Compound; Symmetry; Functional; Harmonic average of the effective mass of holes over crystal directions [m0]
Na2CuBr3; P-3m1; r2SCAN+D3(BJ); 2.178
CdP4 (cadmium tetraphosphide); P4_12_12; r2SCAN; 1.283